- CaLi2RbSe4 [Cm]: DFT-PBE (remark: doubtful) density of states within about 0.4 eV of the Fermi level 0.206 states/eV per atom
- Ge2MoSi4W2 [Fmm2]: DFT-r2SCAN formation energy -0.2 eV/atom